| Crystal | Method | Remark | E_ads at the preferred site (vs. isolated atom, > 0 if bound) [eV] | Relative stability vs an adatom on the pristine sheet at the deepest site (negative = more stable) [eV] |
|---|---|---|---|---|
| one S atom on free-standing monolayer 1H-WS2 with one S vacancy in the upper face | RPBE-D3(0) on r2SCAN+rVV10 geometries | barely checked against measurements | 5.77 | -3.91 |